DFT results

Q: What does r2SCAN+rVV10 give for LaSnTe3 (C2/m)?
A: The electrons per atom (filled shells, Te 5s) is 1.7, the band centre from the valence band top (filled shells, Te 5s) is -10.90 eV, the electrons per atom (filled shells, Te 5p) is 4.4 and the band centre from the valence band top (filled shells, Te 5p) is -2.40 eV.

Q: What does r2SCAN give for ErCo2Ge2 (I4/mmm)?
A: The electrons per atom (filled shells, Er 5d) is 2.2, the band centre from the Fermi level (filled shells, Er 5d) is -2.97 eV, the electrons per atom (filled shells, Co 3d) is 8.0, the band centre from the Fermi level (filled shells, Co 3d) is -1.93 eV, the electrons per atom (filled shells, Ge 4s) is 1.3 and the band centre from the Fermi level (filled shells, Ge 4s) is -9.51 eV.